First-principles data

According to ωB97M-V//PBE0-D3(BJ), the gas-phase reaction Mo(C6H6)(CO)3 → Mo(CO)3 + C6H6 (remark: not checked against measurements) has a reaction enthalpy at 298 K of 260.1 kJ/mol.
According to ωB97M(2)//PBE0-D3(BJ), the gas-phase reaction SiHMe3 + NH3 → SiMe3(NH2) + H2 has a reaction enthalpy at 298 K of -44.3 kJ/mol.
At the ωB97M-V//ωB97X-D3(BJ) level, the gas-phase reaction NH3 + cyclo[NHSiH2NHSiH2] → NH2SiH2NHSiH2NH2 (second reactant: a molecular model of a silazane ring of two Si; surface modeled: silicon nitride) (remark: not checked against measurements; a structure keeps a stray imaginary mode) shows a reaction enthalpy at 298 K of -88.6 kJ/mol, a Gibbs energy of reaction at 100 °C and 1 bar of -46.7 kJ/mol, a Gibbs energy of reaction at 200 °C and 1 bar of -35.0 kJ/mol, a Gibbs energy of reaction at 300 °C and 1 bar of -23.5 kJ/mol and a Gibbs energy of reaction at 400 °C and 1 bar of -12.1 kJ/mol.
According to rev-vdW-DF2//PBE0-D3(BJ), the gas-phase reaction Si(CH3)3(OH) → Si(CH3)2(OH) + CH3 (remark: not checked against measurements) has a reaction enthalpy at 298 K of 370.2 kJ/mol.
According to PBE0-D3(BJ)//ωB97X-D3(BJ), the vapor-phase abstraction reaction of IrCl3 with hydrogen atoms producing IrCl2 and HCl (remark: the same calculation in ωB97M-V missed its lab check on transition metals' reaction enthalpies; strong spin-orbit coupling is left out) has a reaction enthalpy at 298 K of -177.1 kJ/mol.
According to ωB97M-V//ωB97X-D3(BJ), the gas-phase formation of SiHCl3 and H2 from SiH2Cl2 and HCl by protonolysis has a reaction enthalpy at 298 K of -82.5 kJ/mol, a Gibbs energy of reaction at 100 °C and 1 bar of -71.8 kJ/mol, a Gibbs energy of reaction at 200 °C and 1 bar of -69.2 kJ/mol, a Gibbs energy of reaction at 300 °C and 1 bar of -66.9 kJ/mol and a Gibbs energy of reaction at 400 °C and 1 bar of -64.8 kJ/mol.
According to CCSD(T)//ωB97X-D3(BJ), the gas-phase protolysis TaF5 + (CH3)2NNH2 → Ta(CH3N(CH3)NH)F4 + HF (remark: the same calculation in ωB97M-V missed its lab check on transition metals' reaction enthalpies) has a reaction enthalpy at 298 K of 4.2 kJ/mol.
At the PW6B95-D3(BJ)//ωB97X-D3(BJ) level, the gas-phase ligand exchange Ru(C2H5)Cp(CO)2 + AlCl3 → RuCpCl(CO)2 + Al(C2H5)Cl2 (remark: not checked against measurements) shows a reaction enthalpy at 298 K of 48.3 kJ/mol.
At the PW6B95-D3(BJ)//ωB97X-D3(BJ) level, the gas-phase ligand exchange MoO2Br2 + Zn(C2H5)2 → MoO2(C2H5)Br + Zn(C2H5)Br (remark: not checked against measurements) shows a reaction enthalpy at 298 K of -61.6 kJ/mol.
At the CCSD(T)//PBE0-D3(BJ) level, the gas-phase reaction InI3 + NH3 → InI2(NH2) + HI (remark: not checked against measurements) shows a reaction enthalpy at 298 K of 122.5 kJ/mol.
At the r2SCAN+rVV10//PBE0-D3(BJ) level, the gas-phase reaction Hdmap → CH3C(CH2)OH + HN(CH3)2 (Hdmap: 1-dimethylamino-2-propanol) (remark: not checked against measurements) shows a reaction enthalpy at 298 K of 62.9 kJ/mol.
At the PBE0-D3(BJ)//ωB97X-D3(BJ) level, the gas-phase ligand-exchange reaction PtCl2(CO)2 + SiH2Cl2 → PtHCl(CO)2 + SiHCl3 (remark: not checked against measurements) shows a reaction enthalpy at 298 K of -69.2 kJ/mol.
According to CCSD(T)//PBE0-D3(BJ), the gas-phase reaction CH3I → CH3 + I has a reaction enthalpy at 298 K of 231.2 kJ/mol.
At the PBE0-D3(BJ)//ωB97X-D3(BJ) level, the gas-phase reaction HfCp2Cl2 + cyclo[OSiH2OSiH2OSiH2] → Hf(OSiH2OSiH2OSiH2Cl)Cp2Cl (second reactant: a molecular model of a siloxane ring of three Si; surface modeled: silica) (remark: not checked against measurements) shows a reaction enthalpy at 298 K of -10.6 kJ/mol.
At the r2SCAN-D4//ωB97X-D3(BJ) level, the oxidative addition Pt(CH3)2(g) + HI(g) → PtH(CH3)2I(g) (remark: the same calculation in ωB97M-V missed its lab check on transition metals' reaction enthalpies) shows a reaction enthalpy at 298 K of -139.4 kJ/mol.
At the PBE0-D3(BJ)//ωB97X-D3(BJ) level, the gas-phase ligand exchange Zn(C2H5)2 + AlH3 → ZnH(C2H5) + AlH2(C2H5) (remark: not checked against measurements) shows a reaction enthalpy at 298 K of -19.9 kJ/mol.